First-principles data

Calculations on the (110) surface of Cs3BAs2 in C2/c (13.5 Å film) with DFT-LDA yield a calculated electronic band gap of 0.96 eV. Experimentally, bulk Cs3BAs2 (monoclinic) has a band gap of 1.8 eV (single crystal).

Calculations on a substitutional Na impurity at the Ge site in kesterite-type ZnCu2GeTe4 (1 in 4) with hybrid DFT (HSE06) yield a calculated energy gap between occupied and unoccupied states of 0.000 eV.